Simulation summary

Task: estimate the r²SCAN-L result for a neutral Pd-on-In antisite in Pd5InGe (P4/mmm) (28-atom cell).
Answer: density of states within about 0.4 eV of the Fermi level 0.468 states/eV per atom

Task: estimate the PBEsol result for the neutral point defect V(Ti) in Ga2NTi3 (P4_132, no. 213) (calculated in a cell of 24 atoms).
Answer: density of states within about 0.4 eV of the Fermi level 0.663 states/eV per atom

Task: estimate the MACE-MPA-0 (machine-learned potential) result for Cu5Al2 (R-3m).
Answer: elastic constant C44 44.35 GPa, Poisson's ratio (Hill average) 0.327, longitudinal speed of sound in a polycrystal 5.058 km/s, transverse speed of sound in a polycrystal 2.564 km/s and elastic Debye temperature 365.1 K

Task: estimate the PBEsol result for TiAu3Zn3 (R-3).
Answer: transverse speed of sound in a polycrystal 1.833 km/s and elastic Debye temperature 241.5 K

Q: What does r²SCAN give for Ta substituting for La in rhombohedral LaGaO3 (R-3c) (1 in 8) (remark: doubtful: the result may have an error that comes from the set-up or the analysis)?
A: The largest spin moment on one atom is 0.978 μB.

Q: What does PBEsol give for As3In4P(010) (Pmn2_1, no. 31) (17.1 Å thick)?
A: The electron affinity is 4.36 eV.

Q: What does LDA give for MoRh5RuTa (Amm2, no. 38)?
A: The density of states within about 0.4 eV of the Fermi level is 0.676 states/eV per atom.

Task: estimate the PBEsol result for the (11-20) surface of CaLa2ZrO6 (R-3) (11.9 Å film).
Answer: surface energy 0.94 J/m²